Simulation summary

Fe2CoNi2 (R-3m), (10-11) surface plane, film thickness 4.3 Å by PBEsol => magnetization M 1.67 μB per atom
FePt3Cu2 (Cmmm), (010) surface plane, film thickness 5.8 Å by HSE06 => magnetization M 0.78 μB per atom
TaMnNi3Rh3 (Amm2) by PBEsol+SOC => magnetization M 0.54 μB per atom
Cs4RhO4 (I4/m), (100) surface plane, film thickness 12.9 Å by r2SCAN+D3(BJ) (remark: not the ground state) => magnetization M 0.33 μB per atom
Co2Pd2Ni5 (C2/m), (100) surface, 15.4 Å film by PBEsol => magnetization M 0.88 μB per atom
LaFe2Si (R3m), (11-20) surface plane, film thickness 7.8 Å by PBEsol => magnetization M 0.69 μB per atom
PdNi3 (R-3m), (11-20) surface, 3.9 Å film by PBEsol => magnetization M 0.66 μB per atom
vanadium(IV) selenide (VSe2) (R3m) by HISS => magnetization M 0.33 μB per atom
Co2PtNi2, (10-11) thin film, film thickness ~9 Å, plane indexed on the ordered lattice, Mn replacing the outermost Co atoms by HSE06 => magnetization M 1.42 μB per atom
Fe2PtCo4Ni2 (C2/m) by BEEF-vdW => magnetization M 1.51 μB per atom
gamma-LiFeO2 (I41/amd), (001) surface, 8.1 Å film by LDA => magnetization M 0.94 μB per atom
Sc3Ir2Co (P-3m1), (10-10) surface, 7.7 Å film by PBEsol => magnetization M 0.00 μB per atom
PtSn2V2Se10 (Cm) by HSE06 => magnetization M 0.17 μB per atom
EuNiSi2 (Cmcm) by r2SCAN (remark: not the ground state) => magnetization M 1.70 μB per atom
MnS6F2 (C2/m), two-dimensional crystal, number of layers: 1 by rVV10 (remark: not the ground state) => magnetization M 0.56 μB per atom
NiC4N2H8O4 (C2/m) by optPBE-vdW => magnetization M 0.11 μB per atom
Tl2ReCl6 (Fm-3m) by HISS (remark: not the ground state) => magnetization M 0.33 μB per atom
Fe3Co5Ni2 (Cm) by PBEsol => magnetization M 1.64 μB per atom
MnCo3Al4 (P4/mmm), (110) surface plane, film thickness 8.0 Å by r2SCAN => magnetization M 0.52 μB per atom
Rh3Co5 (P2/m) by PBEsol => magnetization M 1.20 μB per atom
Mn2Hg5 (P4/mbm) by r2SCAN+rVV10 => magnetization M 1.19 μB per atom
Co3Cu2 (R-3m), (10-11) surface plane, film thickness 6.4 Å by r2SCAN => magnetization M 1.11 μB per atom
Mn5Si (P-62m), (10-10) surface plane, film thickness 11.0 Å by PBEsol (remark: doubtful) => magnetization M 0.03 μB per atom
V4CuTe8 (F-43m), (001) surface plane, film thickness 16.1 Å by MS-PBEl => magnetization M 0.50 μB per atom